First-principles data

r2SCAN run on orthorhombic SrCa₃Si₄ in No. 25 finished: colour parameter L* = 69, CIELAB a* (+ red, − green) = -5, b* (CIELAB color) = -2, colour coordinate C* (CIELAB) = 5
r2SCAN+rVV10 run on monoclinic Y₄SiSbSe₂ in No. 10 finished: colour parameter L* = 65, CIELAB a* (+ red, − green) = 1, b* (CIELAB color) = 2, colour coordinate C* (CIELAB) = 2
r2SCAN run on orthorhombic Mg₂RuRhAs₂ in No. 72 finished: colour parameter L* = 67, CIELAB a* (+ red, − green) = 1, b* (CIELAB color) = -1, colour coordinate C* (CIELAB) = 1
r2SCAN run on orthorhombic Ba₃Pd₃Ge in No. 63 finished: colour parameter L* = 72, CIELAB a* (+ red, − green) = 0.00, b* (CIELAB color) = 2, colour coordinate C* (CIELAB) = 2
r2SCAN run on Ca2Ga3Al in Cm finished: colour parameter L* = 81, CIELAB a* (+ red, − green) = -2, b* (CIELAB color) = -4, colour coordinate C* (CIELAB) = 4
r2SCAN run on orthorhombic CaMg₇Ni₅ in No. 44 finished: colour parameter L* = 79, CIELAB a* (+ red, − green) = 7, b* (CIELAB color) = -5, colour coordinate C* (CIELAB) = 9
r2SCAN run on orthorhombic LaRu in No. 62 finished: colour parameter L* = 79, CIELAB a* (+ red, − green) = 1, b* (CIELAB color) = -1, colour coordinate C* (CIELAB) = 1
r2SCAN run on tetragonal La₂MgSi₂ in No. 127 finished: colour parameter L* = 77, CIELAB a* (+ red, − green) = 0.00, b* (CIELAB color) = 1, colour coordinate C* (CIELAB) = 1
r2SCAN run on cubic DyAs in No. 225 finished: colour parameter L* = 66, CIELAB a* (+ red, − green) = 2, b* (CIELAB color) = 1, colour coordinate C* (CIELAB) = 2
r2SCAN run on tetragonal Sc₃TiPt₁₂ in No. 123 finished: colour parameter L* = 82, CIELAB a* (+ red, − green) = -2, b* (CIELAB color) = -1, colour coordinate C* (CIELAB) = 2
r2SCAN run on Sc5Sb4Se in Immm finished: colour parameter L* = 71, CIELAB a* (+ red, − green) = -1, b* (CIELAB color) = 0.00, colour coordinate C* (CIELAB) = 1
r2SCAN run on tetragonal La₂ZnSn in No. 123 finished: colour parameter L* = 80, CIELAB a* (+ red, − green) = 3, b* (CIELAB color) = 4, colour coordinate C* (CIELAB) = 4
r2SCAN run on tetragonal CuZn₂Ga₈ in No. 123 finished: colour parameter L* = 95, CIELAB a* (+ red, − green) = 0.00, b* (CIELAB color) = -1, colour coordinate C* (CIELAB) = 1
r2SCAN+U run on SrLa3Mn4O12 in Im-3m finished: colour parameter L* = 47, CIELAB a* (+ red, − green) = 7, b* (CIELAB color) = 34, colour coordinate C* (CIELAB) = 35
r2SCAN run on tetragonal MoPd₁₄Cu in No. 123 finished: colour parameter L* = 87, CIELAB a* (+ red, − green) = 1, b* (CIELAB color) = 4, colour coordinate C* (CIELAB) = 4
r2SCAN run on orthorhombic YMgAl₄ in No. 71 finished: colour parameter L* = 84, CIELAB a* (+ red, − green) = 1, b* (CIELAB color) = 0.00, colour coordinate C* (CIELAB) = 1
r2SCAN+rVV10 run on orthorhombic Y₄ZnTe₃ in No. 65 finished: colour parameter L* = 61, CIELAB a* (+ red, − green) = 6, b* (CIELAB color) = 3, colour coordinate C* (CIELAB) = 7
r2SCAN run on MgNiSi2 in P21/m finished: colour parameter L* = 73, CIELAB a* (+ red, − green) = -1, b* (CIELAB color) = -4, colour coordinate C* (CIELAB) = 5
r2SCAN+rVV10 run on trigonal NiTeS in No. 156 finished: colour parameter L* = 86, CIELAB a* (+ red, − green) = -3, b* (CIELAB color) = 6, colour coordinate C* (CIELAB) = 7
r2SCAN run on tetragonal Ba₂Au₄ZnSi₃ in No. 115 finished: colour parameter L* = 80, CIELAB a* (+ red, − green) = -4, b* (CIELAB color) = 6, colour coordinate C* (CIELAB) = 7
r2SCAN run on ScHfGe4 in Amm2 finished: colour parameter L* = 79, CIELAB a* (+ red, − green) = 2, b* (CIELAB color) = 4, colour coordinate C* (CIELAB) = 4
r2SCAN run on hcp Cu finished: colour parameter L* = 86, CIELAB a* (+ red, − green) = 0.00, b* (CIELAB color) = 5, colour coordinate C* (CIELAB) = 5
r2SCAN run on tetragonal V₅FeRu₄ in No. 123 finished: colour parameter L* = 80, CIELAB a* (+ red, − green) = 3, b* (CIELAB color) = -4, colour coordinate C* (CIELAB) = 5
r2SCAN run on cubic Sr₂Pd₆Ge in No. 225 finished: colour parameter L* = 76, CIELAB a* (+ red, − green) = 0.00, b* (CIELAB color) = 9, colour coordinate C* (CIELAB) = 9